DFT results

When Hf3WO8 (P-4m2, no. 115) is calculated with SevenNet-0 (machine-learned potential), the bulk modulus is 157 GPa.